| formula | space group | functional | rate of change of the band gap with pressure [meV/GPa] | calculated change in band gap per unit volumetric strain [eV] | calculated slope of the minimum direct gap vs. ln(V/V<sub>0</sub>) [eV] | d ln μ/d ln V of the magnetic moment μ | hydrostatic bulk modulus [GPa] |
|---|---|---|---|---|---|---|---|
| FeP<sub>2</sub>TeO<sub>8</sub> | P-1, No. 2 | r2SCAN+U | 278 | -4.01 | -3.99 | 0.01 | 14.4 |